polar orthorhombic (Pca21) HfO2, εxx = εyy = +3% referred to the polar phase's (001) plane, this phase's own lowest-energy orientation by r²SCAN+rVV10 → effective coordination number of Hf 6.5, mean bond length of Hf 2.141 Å, effective coordination number of O 3.3, mean bond length of O 2.142 Å
Pd2SrGe2 in I4/mmm, tetragonal, r²SCAN geometry by LAK + Boltzmann transport with a constant mean free path (remark: not checked against measurements) → transverse orbital magnetoresistance Δρ/ρ (averaged over three axes, with field times mean free path at 100 T nm) 1.3 %, transverse orbital magnetoresistance Δρ/ρ (averaged over three axes, with field times mean free path at 1000 T nm) 35 %, longitudinal orbital magnetoresistance Δρ/ρ (averaged over three axes, with field times mean free path at 100 T nm) 0.77 %, longitudinal orbital magnetoresistance Δρ/ρ (averaged over three axes, with field times mean free path at 1000 T nm) 17 %
non-crystalline In–Ga–Zn oxide with [In]:[Ga]:[Zn] = 1:4:1, O atom (bonded to 1 In and 2 Ga; 3.64 Å from the defect) at interstitial H (charge +1; as a hydroxyl; nearest metals Ga at 2.4 Å, Ga at 2.6 Å, In at 2.6 Å, Ga at 2.8 Å and Ga at 2.9 Å) by r²SCAN (remark: not checked against measurements; a learned potential made the glass; includes a lasting rearrangement of the glass; without the cell's charged background, about 0.2 eV higher per unit of positive charge; with the core hole its sign may differ) → initial-state O 1s binding-energy shift (relative to its element's mean in the defect-free film) -0.07 eV, initial-state O 1s binding-energy shift (relative to the same atom without the defect) -0.23 eV
bare W(110), HfCl4 adsorbed on a full inhibitor layer of diethyl disulfide (bound by Et2S2 → 2 C2H5S*; 2.7 per nm²), less one molecule per cell,, 1.48 nm² cell, gas at 10 Pa by transition-state theory on optB88-vdW//r²SCAN+rVV10 (remark: not checked against measurements; it binds more strongly between the inhibitors; with estimated vibrations) → log10 of the equilibrium fractional coverage by the intact molecule, ignoring reactions (250 °C) -6.6